DFT results

Ni₄Rh in I4/mmm, no. 139, -1% biaxial strain in the (001) plane | GGA-PBEsol | average volume per atom 11 A^3/atom
WV₂ZrN₂ in P2₁/m, no. 11 | r²SCAN | average volume per atom 12 A^3/atom
ZnAg₄Sr in P-6m2, no. 187, +2% biaxial strain in the (0001) plane | optB88-vdW | average volume per atom 22 A^3/atom
ZrCuLa₃S₇ in P6₃, no. 173, +1.2% biaxial strain in the (10-10) plane | PET-MAD-S 1.6 (machine-learned potential) (remark: doubtful) | average volume per atom 24 A^3/atom
IrPt2PdSi4 in Pm, -1% biaxial strain in the (010) plane | GGA-PBEsol | average volume per atom 14 A^3/atom
La4BiAs2Te in Imma | r²SCAN | average volume per atom 33 A^3/atom
ScBi2Se4 in R-3m | r2SCAN+rVV10 | average volume per atom 26 A^3/atom
Si₇C in Pm, no. 6, +3% biaxial strain in the (100) plane | Tersoff (force field) | average volume per atom 18 A^3/atom